Computed values

Calculations on CdIn2S4 in Fd-3m with r2SCAN shifted to the HSE06 gap yield a n∞ of 2.49, an ε∞ of 6.19, a real part of the complex refractive index at 589 nm of 2.66, a photon energy at which the direct absorption coefficient reaches 1 μm⁻¹ of 2.55 eV, a calculated optical absorption onset relative to Eg of 0.34 eV and a photon energy at which the direct absorption coefficient reaches 10 μm⁻¹ of 3.56 eV. As measured, it has a refractive index of 2.55 and an electronic permittivity of 6.5.

Calculations on SrCuZnF6 in C2 with r2SCAN shifted to the HSE06 gap yield a n∞ of 1.45, an ε∞ of 2.10, a real part of the complex refractive index at 589 nm of 1.46, a static electronic birefringence of 0.032, a Δn at 589 nm of 0.034 and a Vd of 95.

With r2SCAN+rVV10 shifted to the HSE06 gap, we obtain for Tl3UGe2Se6 in C2/m a n∞ of 3.45, an ε∞ of 11.9, a real part of the complex refractive index at 589 nm of 4.12, a static electronic birefringence of 0.087, a Δn at 589 nm of 0.316 and a photon energy at which the direct absorption coefficient reaches 1 μm⁻¹ of 1.65 eV.

Calculations on K3Al2P3 in P2_1/m with r2SCAN+rVV10 shifted to the HSE06 gap yield a n∞ of 2.44, an ε∞ of 5.94, a real part of the complex refractive index at 589 nm of 2.67, a static electronic birefringence of 0.163, a Δn at 589 nm of 0.228 and a photon energy at which the direct absorption coefficient reaches 1 μm⁻¹ of 2.62 eV.

Calculations on Na2Cr2HfS6 in C2/m with r2SCAN shifted to the HSE06 gap yield a n∞ of 2.55, an ε∞ of 6.48, a real part of the complex refractive index at 589 nm of 2.80, a static electronic birefringence of 0.338, a Δn at 589 nm of 0.511 and a photon energy at which the direct absorption coefficient reaches 1 μm⁻¹ of 2.69 eV.

With r2SCAN shifted to the HSE06 gap, we obtain for Rb3PdH5 in P4/mbm a n∞ of 1.75, an ε∞ of 3.08, a real part of the complex refractive index at 589 nm of 1.81, a static electronic birefringence of 0.026, a Δn at 589 nm of 0.023 and a Vd of 18.

With r2SCAN+rVV10 shifted to the HSE06 gap, we obtain for Ba2Ca2Bi2Se in I4/mmm a n∞ of 3.11, an ε∞ of 9.69, a real part of the complex refractive index at 589 nm of 3.84, a static electronic birefringence of 0.172, a Δn at 589 nm of 0.095 and a photon energy at which the direct absorption coefficient reaches 1 μm⁻¹ of 1.02 eV.

With r2SCAN shifted to the HSE06 gap, we obtain for RbCmW2O8 in C2/c a n∞ of 2.06, an ε∞ of 4.24, a real part of the complex refractive index at 589 nm of 2.11, a static electronic birefringence of 0.050, a Δn at 589 nm of 0.055 and a Vd of 33.

With r2SCAN shifted to the HSE06 gap, we obtain for LiSr3As2H in Pnma a n∞ of 2.60, an ε∞ of 6.78, a real part of the complex refractive index at 589 nm of 3.01, a static electronic birefringence of 0.017, a Δn at 589 nm of 0.112 and a photon energy at which the direct absorption coefficient reaches 1 μm⁻¹ of 2.29 eV.

With r2SCAN shifted to the HSE06 gap, we obtain for Li2ZnHfO4 in I-4m2 a n∞ of 1.93, an ε∞ of 3.74, a real part of the complex refractive index at 589 nm of 1.96, a static electronic birefringence of 0.034, a Δn at 589 nm of 0.035 and a Vd of 45.

With r2SCAN+rVV10 shifted to the HSE06 gap, we obtain for Li2AgSbSe4 in I-4 a n∞ of 2.52, an ε∞ of 6.36, a real part of the complex refractive index at 589 nm of 3.13, a static electronic birefringence of 0.114, a Δn at 589 nm of 0.291 and a photon energy at which the direct absorption coefficient reaches 1 μm⁻¹ of 1.82 eV.

Calculations on Ba2GaAsTe5 in Pnma with r2SCAN+rVV10 shifted to the HSE06 gap yield a n∞ of 2.97, an ε∞ of 8.82, a real part of the complex refractive index at 589 nm of 3.70, a static electronic birefringence of 0.107, a Δn at 589 nm of 0.599 and a photon energy at which the direct absorption coefficient reaches 1 μm⁻¹ of 1.82 eV.

Calculations on VO2 in P2_1/c with r2SCAN+U shifted to the HSE06 gap yield a n∞ of 2.72, an ε∞ of 7.38, a real part of the complex refractive index at 589 nm of 3.33, a static electronic birefringence of 0.319, a Δn at 589 nm of 0.702 and a photon energy at which the direct absorption coefficient reaches 1 μm⁻¹ of 2.11 eV. Measurements on VO2 (phase not stated) find a refractive index of 3.24 (at 1550 nm, semiconducting (insulating) phase). Measurements on VO2 (semiconducting (low-temperature), P21/c) find an electronic permittivity of 9.7 (in the basal plane, 298 K, perpendicular to c axis of the rutile cell, infrared oscillator fit).

With r2SCAN+rVV10 shifted to the HSE06 gap, we obtain for C2H8Co3O10S2 in P21/c a n∞ of 1.67, an ε∞ of 2.79, a real part of the complex refractive index at 589 nm of 1.69, a static electronic birefringence of 0.046, a Δn at 589 nm of 0.053 and a Vd of 57.

Calculations on Gd(OH)Se in P21/m with r2SCAN shifted to the HSE06 gap yield a n∞ of 2.20, an ε∞ of 4.82, a real part of the complex refractive index at 589 nm of 2.28, a static electronic birefringence of 0.230, a Δn at 589 nm of 0.274 and a Vd of 19.

With r2SCAN+rVV10 shifted to the HSE06 gap, we obtain for LiTl2SrBr5 in Cmc2_1 a n∞ of 1.99, an ε∞ of 3.96, a real part of the complex refractive index at 589 nm of 2.06, a static electronic birefringence of 0.056, a Δn at 589 nm of 0.065 and a Vd of 20.